{"compound": "Nb2SeS2", "space_group": "P-3m1", "method": "r2SCAN+rVV10", "theoretical density [g cm⁻³]": 5.56, "formation energy ΔE_cp relative to the most competing phases [meV atom⁻¹]": 247, "cohesive energy [eV/atom]": 5.49, "D(E_F) [per eV per atom]": 0.35}
{"compound": "LiZr2Co4Pd2In3", "space_group": "Immm", "method": "r2SCAN", "volume [A^3/atom]": 15.8}
{"compound": "MgInAlO4", "space_group": "P4122", "method": "r2SCAN", "theoretical density [g cm⁻³]": 5.04, "cohesive energy [eV/atom]": 5.36}
{"compound": "La2PtBiSb", "space_group": "R3m", "method": "r2SCAN+D4", "theoretical density [g cm⁻³]": 9.00, "formation energy ΔE_cp relative to the most competing phases [meV atom⁻¹]": 23, "D(E_F) [per eV per atom]": 0.16}
{"compound": "AuCAs", "space_group": "P63mc", "method": "r2SCAN+rVV10", "theoretical density [g cm⁻³]": 10.56, "formation energy ΔE_cp relative to the most competing phases [meV atom⁻¹]": 473, "cohesive energy [eV/atom]": 4.40}
{"compound": "Cs2Mg3Te4", "space_group": "Ibam", "method": "G0W0@r2SCAN", "theoretical smallest vertical QP gap minus fundamental QP gap (G₀W₀ without e–h interaction) [eV]": 0.00}
{"compound": "NaCl-type ZrS", "method": "r2SCAN+rVV10", "E_f [eV/atom]": -1.61}
{"compound": "TiVO4", "space_group": "C2/m", "method": "r2SCAN+U", "remark": "the magnetic order is undecided", "maximum on-site magnetic moment [μB]": 0.72, "μ_0M [T]": 0.17, "FM stabilisation energy against the most favourable competing order [meV per magnetic atom]": 0.0}